orthorhombic Y4CoNi2Ga (Pmm2) | AM05 (remark: doubtful: it includes the strain energy of another functional's geometry) | mixing enthalpy with respect to Pmm2 Y4Co3Ga and Pmm2 Y4Ni3Ga 5.539 meV per atom
orthorhombic Y4Co2NiGa (Pmm2) | HSEsol (remark: doubtful: it includes the strain energy of another functional's geometry) | mixing enthalpy with respect to Pmm2 Y4Co3Ga and Pmm2 Y4Ni3Ga 122.8 meV per atom